Computed values

Task: estimate the r2SCAN+SOC result for electrons in hexagonal Ca₂NI (space group P6₃/mmc, No. 194).
Answer: Seebeck coefficient S at T = 600 K and doping concentration 1e+18 cm⁻³ -652 uV/K, Seebeck coefficient S at T = 600 K and doping concentration 1e+19 cm⁻³ -454 uV/K, Seebeck coefficient S at T = 600 K and doping concentration 1e+20 cm⁻³ -260 uV/K and Seebeck coefficient S at T = 600 K and doping concentration 1e+21 cm⁻³ -100 uV/K

Q: What does r2SCAN+SOC give for holes in orthorhombic Si₂Te (space group Cmcm, No. 63) (remark: The undoped crystal's own electrons and holes change the coefficient by 10 μV/K or more up to 10²⁰ per cm³ at 300 K, up to 10²⁰ at 600 K and up to 10²⁰ at 900 K, and the second set's often at heavier doping and lower temperature too. Those values, of which some even have their sign reversed, hang on the overlap, and on giving electrons and holes the same relaxation time. r2SCAN can close a real gap. HSE06 gives these bands a gap of 0.05 eV)?
A: The Seebeck coefficient S at T = 600 K and doping concentration 1e+18 cm⁻³ is -9 uV/K, the Seebeck coefficient S at T = 600 K and doping concentration 1e+19 cm⁻³ is -6 uV/K, the Seebeck coefficient S at T = 600 K and doping concentration 1e+20 cm⁻³ is 18 uV/K and the Seebeck coefficient S at T = 600 K and doping concentration 1e+21 cm⁻³ is 49 uV/K.

Task: estimate the HSE06+SOC result for holes in orthorhombic RuTiGe (space group Ima2, No. 46).
Answer: Seebeck coefficient S at T = 600 K and doping concentration 1e+18 cm⁻³ 4 uV/K, Seebeck coefficient S at T = 600 K and doping concentration 1e+19 cm⁻³ 4 uV/K, Seebeck coefficient S at T = 600 K and doping concentration 1e+20 cm⁻³ 5 uV/K and Seebeck coefficient S at T = 600 K and doping concentration 1e+21 cm⁻³ 7 uV/K

Task: estimate the r2SCAN+SOC result for holes in cubic Sc₃YO₆ (space group Ia3̄, No. 206).
Answer: Seebeck coefficient S at T = 600 K and doping concentration 1e+18 cm⁻³ 791 uV/K, Seebeck coefficient S at T = 600 K and doping concentration 1e+19 cm⁻³ 593 uV/K, Seebeck coefficient S at T = 600 K and doping concentration 1e+20 cm⁻³ 394 uV/K and Seebeck coefficient S at T = 600 K and doping concentration 1e+21 cm⁻³ 196 uV/K

Q: What does r2SCAN+SOC give for electrons in BeAs2 (space group C2/c) (remark: The undoped crystal's own electrons and holes change the coefficient by 10 μV/K or more up to 10¹⁸ per cm³ at 600 K and up to 10¹⁹ at 900 K, and the second set's often at heavier doping and lower temperature too. Those values hang on the gap, and on giving electrons and holes the same relaxation time. r2SCAN usually makes a gap too narrow. HSE06 gives these bands a gap of 0.92 eV)?
A: The Seebeck coefficient S at T = 600 K and doping concentration 1e+18 cm⁻³ is -547 uV/K, the Seebeck coefficient S at T = 600 K and doping concentration 1e+19 cm⁻³ is -420 uV/K, the Seebeck coefficient S at T = 600 K and doping concentration 1e+20 cm⁻³ is -230 uV/K and the Seebeck coefficient S at T = 600 K and doping concentration 1e+21 cm⁻³ is -85 uV/K.

Task: estimate the r2SCAN+SOC result for holes in orthorhombic CsHSi₂O₅ (space group Pnma, No. 62) (remark: The holes are so heavy that they may hop rather than move in bands, which the calculation assumes).
Answer: Seebeck coefficient S at T = 600 K and doping concentration 1e+18 cm⁻³ 805 uV/K, Seebeck coefficient S at T = 600 K and doping concentration 1e+19 cm⁻³ 606 uV/K, Seebeck coefficient S at T = 600 K and doping concentration 1e+20 cm⁻³ 408 uV/K and Seebeck coefficient S at T = 600 K and doping concentration 1e+21 cm⁻³ 211 uV/K

Q: What does HSE06+SOC give for electrons in orthorhombic PdSr₂F₆ (space group Cmce, No. 64) (remark: The electrons are so heavy that they may hop rather than move in bands, which the calculation assumes)?
A: The Seebeck coefficient S at T = 600 K and doping concentration 1e+18 cm⁻³ is -828 uV/K, the Seebeck coefficient S at T = 600 K and doping concentration 1e+19 cm⁻³ is -629 uV/K, the Seebeck coefficient S at T = 600 K and doping concentration 1e+20 cm⁻³ is -430 uV/K and the Seebeck coefficient S at T = 600 K and doping concentration 1e+21 cm⁻³ is -227 uV/K.

Task: estimate the r2SCAN+SOC result for electrons in orthorhombic Y2W3O12 (space group Pbcn).
Answer: Seebeck coefficient S at T = 600 K and doping concentration 1e+18 cm⁻³ -679 uV/K, Seebeck coefficient S at T = 600 K and doping concentration 1e+19 cm⁻³ -481 uV/K, Seebeck coefficient S at T = 600 K and doping concentration 1e+20 cm⁻³ -283 uV/K and Seebeck coefficient S at T = 600 K and doping concentration 1e+21 cm⁻³ -95 uV/K

Task: estimate the r2SCAN+SOC result for holes in Ba2OTe (space group P4/nmm).
Answer: Seebeck coefficient S at T = 600 K and doping concentration 1e+18 cm⁻³ 672 uV/K, Seebeck coefficient S at T = 600 K and doping concentration 1e+19 cm⁻³ 474 uV/K, Seebeck coefficient S at T = 600 K and doping concentration 1e+20 cm⁻³ 282 uV/K and Seebeck coefficient S at T = 600 K and doping concentration 1e+21 cm⁻³ 120 uV/K

Q: What does r2SCAN+SOC give for holes in 2H-SnS2 (space group P-3m1)?
A: The Seebeck coefficient S at T = 600 K and doping concentration 1e+18 cm⁻³ is 774 uV/K, the Seebeck coefficient S at T = 600 K and doping concentration 1e+19 cm⁻³ is 576 uV/K, the Seebeck coefficient S at T = 600 K and doping concentration 1e+20 cm⁻³ is 379 uV/K and the Seebeck coefficient S at T = 600 K and doping concentration 1e+21 cm⁻³ is 198 uV/K.

Q: What does HSE06+SOC give for electrons in In2SnTe4 (space group I-4)?
A: The Seebeck coefficient S at T = 600 K and doping concentration 1e+18 cm⁻³ is -437 uV/K, the Seebeck coefficient S at T = 600 K and doping concentration 1e+19 cm⁻³ is -252 uV/K, the Seebeck coefficient S at T = 600 K and doping concentration 1e+20 cm⁻³ is -102 uV/K and the Seebeck coefficient S at T = 600 K and doping concentration 1e+21 cm⁻³ is -89 uV/K.

Task: estimate the HSE06+SOC result for electrons in orthorhombic Sr₂OI₂ (space group Ibam, No. 72).
Answer: Seebeck coefficient S at T = 600 K and doping concentration 1e+18 cm⁻³ -513 uV/K, Seebeck coefficient S at T = 600 K and doping concentration 1e+19 cm⁻³ -318 uV/K and Seebeck coefficient S at T = 600 K and doping concentration 1e+20 cm⁻³ -148 uV/K